Computed values

At the HSE06 hybrid DFT level, Sr3(BO3)2 (space group R-3c, no. 167) shows a calculated direct gap E_g^dir of 6.44 eV and a calculated fundamental gap including spin–orbit effects of 6.40 eV.
According to HSE06 hybrid DFT, MgMo3S4 (space group P-1, no. 2) has a calculated direct gap E_g^dir of 2.01 eV and a calculated fundamental gap including spin–orbit effects of 1.89 eV.
According to HSE06 hybrid DFT, 4H-Ge (space group P63/mmc) has a calculated direct gap E_g^dir of 0.55 eV and a calculated fundamental gap including spin–orbit effects of 0.45 eV.
At the HSE06 hybrid DFT level, Ag4CdGe2S7 (space group Cc) shows a calculated direct gap E_g^dir of 1.96 eV and a calculated fundamental gap including spin–orbit effects of 1.89 eV.